Calculated properties

orthorhombic In5P3S3 (space group Pmm2, #25) | hybrid DFT (HSE06) | least vertical distance from the electrons' band to the next, near its edge, in HSE06, up to 5 eV 1.10 eV
CdSb-type zinc monoarsenide | hybrid DFT (HSE06) | least vertical distance from the electrons' band to the next, near its edge, in HSE06, up to 5 eV 0.29 eV
orthorhombic In2AlN3 (space group Cmc21, #36) | hybrid DFT (HSE06) | least vertical distance from the electrons' band to the next, near its edge, in HSE06, up to 5 eV 2.72 eV
rhombohedral ordered MgTe0.5Se0.5 (space group R3m, #160) | hybrid DFT (HSE06) | least vertical distance from the electrons' band to the next, near its edge, in HSE06, up to 5 eV 1.81 eV
orthorhombic InGa2N3 (space group Cmc21, #36) | hybrid DFT (HSE06) | least vertical distance from the electrons' band to the next, near its edge, in HSE06, up to 5 eV 2.65 eV
cubic ordered In0.875Ga0.125P (space group F-43m, #216) | hybrid DFT (HSE06) | least vertical distance from the electrons' band to the next, near its edge, in HSE06, up to 5 eV 0.65 eV
rhombohedral ordered Sn0.8Ge0.2Te0.8Se0.2 (space group R3m, #160) | hybrid DFT (HSE06) | least vertical distance from the electrons' band to the next, near its edge, in HSE06, up to 5 eV 0.29 eV
monoclinic BaGeS3 (space group P21/c, #14) | hybrid DFT (HSE06) | least vertical distance from the electrons' band to the next, near its edge, in HSE06, up to 5 eV 0.05 eV
rhombohedral AlGeSe (space group R-3m, #166) | hybrid DFT (HSE06) | least vertical distance from the electrons' band to the next, near its edge, in HSE06, up to 5 eV 0.22 eV
rhombohedral ordered Sn0.125Ge0.875Te (space group R3m, #160) | hybrid DFT (HSE06) | least vertical distance from the electrons' band to the next, near its edge, in HSE06, up to 5 eV 0.02 eV
β-strontium orthosilicate (space group P21/c, #14) | hybrid DFT (HSE06) | least vertical distance from the electrons' band to the next, near its edge, in HSE06, up to 5 eV 1.03 eV
orthorhombic Mg3Se2S (space group Cmc21, #36) | hybrid DFT (HSE06) | least vertical distance from the electrons' band to the next, near its edge, in HSE06, up to 5 eV 1.21 eV
rhombohedral InGeSe (space group R-3m, #166) | hybrid DFT (HSE06) | least vertical distance from the electrons' band to the next, near its edge, in HSE06, up to 5 eV 0.87 eV
rhombohedral ZnGaPS (space group R3m, #160) | hybrid DFT (HSE06) | least vertical distance from the electrons' band to the next, near its edge, in HSE06, up to 5 eV 0.21 eV
CaIn2P2 (space group P63/mmc) | hybrid DFT (HSE06) | least vertical distance from the electrons' band to the next, near its edge, in HSE06, up to 5 eV 0.08 eV
monoclinic ordered MgSiAs0.5P1.5 (space group C2, #5) | hybrid DFT (HSE06) | least vertical distance from the electrons' band to the next, near its edge, in HSE06, up to 5 eV 1.12 eV
monoclinic Sr5Ga6O14 (space group P21/c, #14) | hybrid DFT (HSE06) | least vertical distance from the electrons' band to the next, near its edge, in HSE06, up to 5 eV 1.43 eV
monoclinic Mg3Ga2Se6 (space group C2, #5), carriers: electrons | hybrid DFT (HSE06) | least vertical distance from the electrons' band to the next, near its edge, in HSE06, up to 5 eV 1.06 eV